Relaxed structures from a DFT study of Co on Mg's site in MgO (Fm-3m)

They can include metastable forms and reference structures, such as a clean host or a free molecule. Learned potentials proposed many of the starting structures, and made any amorphous part.

A periodic cell (CoMg79O80, net moment 3 μB), relaxed in HSE06:
160
Lattice="4.2038 8.4076 -8.4076 8.4076 8.4076 4.2038 8.4076 -8.4076 4.2038" pbc="T T T"
Mg 4.205 6.321 -6.308
O 6.306 6.309 -6.307
Mg 6.304 8.408 -6.31
O 8.404 2.102 -4.206
Mg 10.51 2.086 -4.205
O 2.102 4.204 -4.205
Mg 4.204 4.207 -4.206
O 6.305 4.205 -4.206
Mg 8.409 4.201 -4.205
O 10.515 4.195 -4.205
O 4.204 6.306 -4.202
Mg 6.306 6.307 -4.205
O 8.41 6.303 -4.205
Mg 10.511 6.304 -4.205
O 6.308 8.408 -4.202
Mg 8.409 8.408 -4.205
O 10.512 8.408 -4.204
O 8.41 10.512 -4.205
Mg 10.511 10.512 -4.205
O 10.515 12.62 -4.205
Mg 6.306 0 -2.103
O 8.405 0 -2.102
Mg 10.514 0 -2.108
O 12.614 0 -2.079
O 2.101 2.098 -2.102
Mg 4.205 2.101 -2.103
O 6.306 2.102 -2.103
Mg 8.408 2.101 -2.103
O 10.511 2.098 -2.104
Mg 12.612 2.087 -2.104
O 14.713 2.098 -2.103
O 4.203 4.202 -2.102
Mg 6.306 4.204 -2.103
O 8.409 4.202 -2.104
Mg 10.511 4.199 -2.104
O 12.611 4.195 -2.108
Mg 14.713 4.199 -2.104
O 6.306 6.305 -2.103
Mg 8.409 6.304 -2.105
O 10.511 6.303 -2.105
Mg 12.611 6.304 -2.103
O 14.711 6.303 -2.104
Mg 6.306 8.408 -2.103
O 8.409 8.408 -2.105
Mg 10.512 8.408 -2.105
O 12.612 8.408 -2.104
Mg 14.711 8.408 -2.105
Mg 8.409 10.512 -2.105
O 10.511 10.512 -2.105
Mg 12.611 10.511 -2.103
O 14.711 10.512 -2.104
Mg 10.511 12.616 -2.104
O 12.611 12.62 -2.108
Mg 14.713 12.616 -2.104
Mg 6.308 -2.104 0
O 8.409 -2.104 0.001
Mg 10.51 -2.101 0
Co 0 0 -0.001
O 2.133 0 0.002
Mg 4.217 0 0
O 6.309 0 0
Mg 8.409 0 -0.001
O 10.509 0 0.002
Mg 12.612 0 0.01
Mg 2.102 2.086 0
O 4.208 2.102 0
Mg 6.308 2.104 0
O 8.409 2.104 0.001
Mg 10.51 2.101 0
O 12.611 2.102 0.002
Mg 14.714 2.101 -0.001
Mg 4.204 4.201 0
O 6.307 4.205 0
Mg 8.409 4.207 0
O 10.51 4.204 -0.001
Mg 12.611 4.201 -0.002
O 14.713 4.202 -0.002
Mg 16.816 4.207 -0.002
Mg 6.306 6.307 -0.001
O 8.409 6.306 -0.004
Mg 10.51 6.306 -0.002
O 12.611 6.304 -0.002
Mg 14.712 6.304 -0.002
O 16.812 6.305 -0.002
Mg 18.918 6.321 -0.002
Mg 8.408 8.408 -0.012
O 10.511 8.408 -0.004
Mg 12.611 8.408 -0.001
O 14.711 8.408 -0.002
Mg 16.803 8.408 -0.002
O 18.887 8.408 -0.004
Mg 10.51 10.509 -0.002
O 12.611 10.512 -0.002
Mg 14.712 10.512 -0.002
O 4.204 -4.204 2.101
Mg 6.307 -4.208 2.102
O 8.408 -4.212 2.106
Mg 10.509 -4.208 2.102
Mg 4.206 -2.101 2.101
O 6.308 -2.104 2.102
Mg 8.409 -2.104 2.102
O 10.509 -2.104 2.103
Mg 12.611 -2.104 2.103
O 4.209 0 2.104
Mg 6.309 0 2.103
O 8.408 0 2.102
Mg 10.508 0 2.103
O 12.611 0 2.103
Mg 4.206 2.101 2.101
O 6.308 2.104 2.102
Mg 8.409 2.104 2.102
O 10.509 2.104 2.103
Mg 12.611 2.104 2.103
O 14.714 2.103 2.101
O 4.204 4.204 2.101
Mg 6.307 4.208 2.102
O 8.408 4.212 2.106
Mg 10.509 4.208 2.102
O 12.611 4.205 2.102
Mg 14.714 4.204 2.101
O 16.817 4.205 2.1
O 6.306 6.309 2.101
Mg 8.408 6.321 2.102
O 10.509 6.31 2.102
Mg 12.612 6.307 2.101
O 14.714 6.305 2.101
Mg 16.815 6.307 2.101
O 18.919 6.31 2.1
O 8.406 8.408 2.077
Mg 10.506 8.408 2.106
O 12.614 8.408 2.1
O 8.408 -6.345 4.203
Mg 8.408 -4.204 4.203
O 10.505 -4.212 4.203
O 8.408 -2.104 4.203
Mg 10.509 -2.104 4.203
O 12.61 -2.104 4.203
Mg 8.408 0 4.203
O 10.508 0 4.202
Mg 12.611 0 4.204
O 14.712 0 4.2
O 8.408 2.104 4.203
Mg 10.509 2.104 4.203
O 12.61 2.104 4.203
Mg 14.714 2.101 4.203
O 16.816 2.102 4.2
Mg 8.408 4.204 4.203
O 10.505 4.212 4.203
Mg 12.611 4.207 4.203
O 14.715 4.202 4.204
Mg 16.816 4.201 4.204
O 8.408 6.345 4.203
Mg 10.51 6.321 4.203
O 12.616 6.305 4.204
Mg 12.61 -2.101 6.305
O 12.607 0 6.302
Mg 14.716 0 6.308
Mg 12.61 2.101 6.305
O 14.714 2.098 6.305
Mg 16.815 2.087 6.306

A periodic cell (CoMg79O80, charge -1, net moment 2 μB), relaxed in HSE06:
160
Lattice="4.2038 8.4076 -8.4076 8.4076 8.4076 4.2038 8.4076 -8.4076 4.2038" pbc="T T T"
Mg 4.204 6.334 -6.335
O 6.306 6.305 -6.307
Mg 6.277 8.408 -6.335
O 8.419 8.408 -6.296
O 8.396 2.111 -4.206
Mg 10.539 2.074 -4.205
O 2.102 4.204 -4.205
Mg 4.202 4.207 -4.207
O 6.305 4.206 -4.205
Mg 8.41 4.201 -4.207
O 10.501 4.216 -4.205
O 4.203 6.296 -4.193
Mg 6.3 6.31 -4.209
O 8.406 6.306 -4.205
Mg 10.506 6.306 -4.206
O 6.314 8.408 -4.193
Mg 8.402 8.408 -4.209
O 10.511 8.408 -4.203
O 8.406 10.509 -4.205
Mg 10.506 10.509 -4.206
O 10.501 12.599 -4.205
Mg 6.306 0 -2.103
O 8.396 0 -2.095
Mg 10.539 0 -2.132
O 2.103 2.102 -2.103
Mg 4.2 2.098 -2.097
O 6.306 2.104 -2.103
Mg 8.413 2.098 -2.109
O 10.51 2.102 -2.103
Mg 12.612 2.074 -2.132
O 14.714 2.102 -2.103
O 4.204 4.202 -2.102
Mg 6.306 4.204 -2.103
O 8.408 4.202 -2.104
Mg 10.514 4.2 -2.107
O 12.612 4.216 -2.094
Mg 14.709 4.2 -2.107
O 6.306 6.304 -2.103
Mg 8.408 6.302 -2.105
O 10.51 6.307 -2.105
Mg 12.611 6.306 -2.099
O 14.712 6.307 -2.103
Mg 16.82 6.309 -2.098
Mg 6.306 8.408 -2.103
O 8.41 8.408 -2.107
Mg 10.512 8.408 -2.103
O 12.614 8.408 -2.104
Mg 14.714 8.408 -2.105
Mg 8.408 10.514 -2.105
O 10.51 10.508 -2.105
Mg 12.611 10.51 -2.099
O 14.712 10.508 -2.103
Mg 16.82 10.506 -2.098
Mg 10.514 12.615 -2.107
O 12.612 12.599 -2.094
Mg 14.709 12.615 -2.107
O 12.611 0 -1.993
Mg 6.308 -2.106 -0.001
O 8.408 -2.102 -0.003
Mg 10.515 -2.098 -0.005
Co 0.001 0 -0.001
O 2.213 0 -0.001
Mg 4.221 0 0
O 6.31 0 0.001
Mg 8.413 0 -0.008
O 10.5 0 0.01
Mg 12.611 0 0.016
Mg 2.074 2.074 -0.001
O 4.216 2.111 0
Mg 6.308 2.106 -0.001
O 8.408 2.102 -0.003
Mg 10.515 2.098 -0.005
O 12.611 2.111 0.011
Mg 14.708 2.098 -0.005
Mg 4.202 4.201 0.001
O 6.307 4.206 -0.001
Mg 8.41 4.207 0.001
O 10.51 4.204 -0.001
Mg 12.61 4.201 -0.003
O 14.713 4.202 -0.001
Mg 16.818 4.207 -0.003
Mg 6.312 6.31 0.003
O 8.409 6.296 -0.013
Mg 10.505 6.309 0.003
O 12.611 6.306 0.001
Mg 14.712 6.302 -0.001
O 16.804 6.296 -0.002
Mg 18.946 6.334 -0.001
Mg 8.409 8.408 -0.018
O 10.52 8.408 -0.012
Mg 12.607 8.408 0.005
O 14.71 8.408 -0.003
Mg 16.799 8.408 -0.002
O 18.807 8.408 -0.002
Mg 10.505 10.506 0.003
O 12.612 10.51 0.001
Mg 14.712 10.514 -0.001
O 8.409 8.408 1.991
O 4.204 -4.204 2.101
Mg 6.311 -4.207 2.105
O 8.408 -4.192 2.091
Mg 10.506 -4.207 2.105
Mg 4.2 -2.098 2.096
O 6.308 -2.1 2.101
Mg 8.409 -2.102 2.097
O 10.51 -2.1 2.103
Mg 12.612 -2.106 2.103
Mg 6.306 0 2.102
O 8.406 0 2.102
Mg 10.508 0 2.101
O 12.61 0 2.105
Mg 4.2 2.098 2.096
O 6.308 2.101 2.101
Mg 8.409 2.102 2.097
O 10.51 2.1 2.103
Mg 12.612 2.106 2.103
O 14.714 2.104 2.101
O 4.204 4.204 2.101
Mg 6.311 4.208 2.105
O 8.408 4.192 2.091
Mg 10.506 4.208 2.105
O 12.612 4.206 2.102
Mg 14.714 4.204 2.101
O 16.816 4.206 2.1
O 6.306 6.305 2.101
Mg 8.408 6.334 2.13
O 10.51 6.305 2.101
Mg 12.608 6.31 2.107
O 14.714 6.304 2.101
Mg 16.82 6.31 2.095
O 18.917 6.305 2.101
Mg 10.481 8.408 2.13
O 12.624 8.408 2.093
O 8.408 -6.195 4.203
Mg 8.408 -4.186 4.203
O 10.519 -4.192 4.203
O 8.408 -2.096 4.203
Mg 10.514 -2.102 4.204
O 12.614 -2.102 4.203
Mg 8.408 0 4.203
O 10.509 0 4.201
Mg 12.618 0 4.207
O 14.706 0 4.191
O 8.408 2.096 4.203
Mg 10.514 2.102 4.204
O 12.614 2.102 4.203
Mg 14.72 2.098 4.207
O 16.817 2.111 4.191
Mg 8.408 4.187 4.203
O 10.519 4.192 4.203
Mg 12.61 4.207 4.205
O 14.715 4.202 4.203
Mg 16.818 4.201 4.205
O 8.408 6.195 4.203
Mg 10.481 6.334 4.203
O 12.624 6.296 4.204
O 12.601 0 6.294
Mg 14.743 0 6.333
O 14.714 2.102 6.305
Mg 16.816 2.074 6.333
